Computed values

Calculations on Pt8In2Bi [P4/mmm] with r2SCAN meta-GGA yield a unscreened plasma energy of free electrons of 3.33 eV, a least unscreened plasma energy over polarisations of 3.24 eV, a lowest plasmon of 22.06 eV, a plasmonic quality −ε1/ε2 at 633 nm of 0.33, a sunlight absorbed by an opaque piece of 34 % and a daylight through a 10 nm film of 16 %.